First-principles data

We ran rVV10 on La3Hf2ScGa6 in Cmmm (remark: doubtful: it includes the strain energy of another functional's geometry) and found that its LaScGa₂–LaHfGa₂ mixing energy (P4/mmm endmembers as reference) is -0.391 meV atom⁻¹.